CdSiF6 [No. 148] by r2SCAN meta-GGA → min. optical phonon freq. at Γ (imag. as negative) 121.1 1/cm, average high-frequency dielectric constant 2.109, direction-averaged n(0) 1.452, optical birefringence (extraordinary minus ordinary) 0.008
GaB4P4Sb [No. 82] by r2SCAN meta-GGA → min. optical phonon freq. at Γ (imag. as negative) 172.6 1/cm, directionally averaged lattice thermal conductivity κ_L at 300 K 85.73 W/m·K, phonon thermal conductivity perpendicular to the c-axis at 300 K 82.27 W/m·K, c-axis lattice thermal conductivity at 300 K 92.66 W/m·K, average lattice thermal conductivity of the isotopically pure crystal at 300 K 91.11 W/m·K
C2HgN2S2 [No. 12], at 1 GPa by rVV10 → min. optical phonon freq. at Γ (imag. as negative) 34.57 1/cm
Ga4AsBi3 [No. 121] by DFT (PBEsol) → min. optical phonon freq. at Γ (imag. as negative) 35.06 1/cm
CuNiSn4 [No. 166] by SevenNet-l3i5 (machine-learned potential) → min. optical phonon freq. at Γ (imag. as negative) 41.63 1/cm
BaCa3S4 [P4/mmm] by CAM-B3LYP+SOC → min. optical phonon freq. at Γ (imag. as negative) 64.40 1/cm
L12-ordered Fe3Pt by r2SCAN meta-GGA → min. optical phonon freq. at Γ (imag. as negative) 117.2 1/cm
Si3C [No. 12] by r2SCAN meta-GGA → min. optical phonon freq. at Γ (imag. as negative) 51.62 1/cm
HfS2 [R-3m] by r2SCAN+rVV10 → min. optical phonon freq. at Γ (imag. as negative) 155.3 1/cm
Ru2Co2Ni [No. 10], -3% biaxial strain in the (001) plane, other dimensions held by r2SCAN meta-GGA → min. optical phonon freq. at Γ (imag. as negative) 88.94 1/cm
hcp Ru [P63/mmc] by GFN1-xTB (tight binding) → min. optical phonon freq. at Γ (imag. as negative) 157.3 1/cm
Sc2RuNi [P4/mmm] by PET-OMat-S (machine-learned potential) → min. optical phonon freq. at Γ (imag. as negative) 139.5 1/cm
Sn3S5Te [No. 156] by rVV10 → min. optical phonon freq. at Γ (imag. as negative) 19.35 1/cm
BaTeWO6 [No. 143] by PET-OMAD-S+D3(BJ) (machine-learned potential) → min. optical phonon freq. at Γ (imag. as negative) 77.14 1/cm
NaCa2AsO [P4/mmm] by PET-OMAD-S+D3(BJ) (machine-learned potential) → min. optical phonon freq. at Γ (imag. as negative) 107.9 1/cm
AuCd-type MoIr by r2SCAN meta-GGA → min. optical phonon freq. at Γ (imag. as negative) 93.87 1/cm
Zn2ScGa3O8 [R-3m], on the lattice of Zn2AlGa3O8 by r2SCAN meta-GGA → min. optical phonon freq. at Γ (imag. as negative) 117.5 1/cm, average high-frequency dielectric constant 3.882, direction-averaged n(0) 1.970, optical birefringence (extraordinary minus ordinary) 0.013
TiCd2Sn [P4/mmm] by HSE06 hybrid DFT → min. optical phonon freq. at Γ (imag. as negative) 92.01 1/cm
Pt6CuSb [No. 225] by DFT (PBEsol) → min. optical phonon freq. at Γ (imag. as negative) 27.83 1/cm
ZnSc4P4S [No. 160] by r2SCAN meta-GGA → min. optical phonon freq. at Γ (imag. as negative) 29.10 1/cm
K2Li4BiSb [No. 25], -0.75% uniaxial strain along [001] by r2SCAN meta-GGA → min. optical phonon freq. at Γ (imag. as negative) 64.51 1/cm
Cs4H3F [I4/mmm] by DFT (PBEsol) → min. optical phonon freq. at Γ (imag. as negative) 35.56 1/cm
CdMg6S7 [No. 160] by DFT (PBEsol) → min. optical phonon freq. at Γ (imag. as negative) 30.32 1/cm, average high-frequency dielectric constant 4.399, direction-averaged n(0) 2.097, optical birefringence (extraordinary minus ordinary) -0.012
K3RbMgAs2 [No. 160] by SevenNet-0 (machine-learned potential) → min. optical phonon freq. at Γ (imag. as negative) 36.17 1/cm
Cd2InPN4 [No. 31] by DFT (PBEsol) → min. optical phonon freq. at Γ (imag. as negative) 71.77 1/cm
NbRuPtPd [Pmmm] by PET-MAD-S 1.6 (machine-learned potential) → min. optical phonon freq. at Γ (imag. as negative) 93.78 1/cm
LaAgMgGa4 [No. 123] by DFT (PBEsol) → min. optical phonon freq. at Γ (imag. as negative) 57.87 1/cm
rock-salt PbSe [No. 225], +1% biaxial strain in the (110) plane by r2SCAN+rVV10 → min. optical phonon freq. at Γ (imag. as negative) 24.57 1/cm
BAl4As4Sb [I-4m2], +1.5% shear strain between [100] and [001] by DFT (PBEsol) → min. optical phonon freq. at Γ (imag. as negative) 52.61 1/cm
VAu4 [No. 139], -3% biaxial strain in the (001) plane by r2SCAN meta-GGA → min. optical phonon freq. at Γ (imag. as negative) 28.05 1/cm
Ti3Cu4 [No. 139], -0.5% uniaxial strain along [001] by EAM (force field) (remark: doubtful: it relaxed to a cell whose proportions differ from the given one's by over 8%) → min. optical phonon freq. at Γ (imag. as negative) 98.97 1/cm
CdZn2S2Se [C222], +1.5% biaxial strain in the (001) plane by HISS → min. optical phonon freq. at Γ (imag. as negative) 39.07 1/cm